Computed values

## Cd6S5Se (P-4m2), In substituting for Cd (site 1 of 3), 1 in 12
DFT-r2SCAN results
ΔE_sub: 1.00 eV

## Sn2GeS2Se4 (C2/m), Bi(Sn) center, 1 out of 6
DFT (LDA) results
remark: doubtful: it includes the strain energy of another functional's geometry
ΔE_sub: 1.10 eV